First-principles data

Compound & Symmetry & Case & Method & Density of states within about 0.2 eV of the Fermi energy [states/eV per atom] & Spin polarization ratio near the Fermi energy [%] & Highest spin moment of any atom [μ_B] \\
\hline
trigonal Ni$_{5}$Ir$_{2}$Fe$_{3}$ & P3m1 & lattice fixed to that of Fe$_{3}$Co$_{2}$Ni$_{5}$ & r2SCAN & 0.936 & -31.32 & 2.675 \\